Calculated properties

At the r2SCAN+rVV10 and r2SCAN level, HfAg₄Te₄ (I4̄2m, tetragonal) shows a largest longitudinal component of the piezoelectric stress tensor in any direction of 0.15 C m⁻², a longitudinal d_max of 5.6 pC/N, a highest shear-mode piezoelectric charge coefficient of 13.5 pC/N, an absolute hydrostatic piezoelectric constant dh of 0.0 pC/N, a highest longitudinal piezoelectric coefficient g of 70.0 mV m/N and a square of the maximum thickness-mode electromechanical coupling factor of 0.4 %.

According to r2SCAN+U, SrMgNiP₂O₈ (P1̄, triclinic) (temperature: 300 K) has a median free path of the heat carriers of 26 nm, a κ-weighted median phonon speed of 3.3 km s⁻¹ and a median phonon lifetime (heat-carrying modes) of 6.5 ps.

At the r2SCAN+U level, MgZnMnO4 (Imma) (at 600 K) shows a frequency ω at which the normalized cumulative κL of 100 nm grains reaches 50% of 102 cm⁻¹ and a frequency ω at which the normalized cumulative κL of 100 nm grains reaches 90% of 359 cm⁻¹.

At the r2SCAN+rVV10 level, Y6PdBr10 (P-1) shows an rms atomic displacement of yttrium per Cartesian direction at 298 K of 0.112 angstrom, an rms atomic displacement of palladium per Cartesian direction at 298 K of 0.095 angstrom and an rms atomic displacement of bromine per Cartesian direction at 298 K of 0.146 angstrom.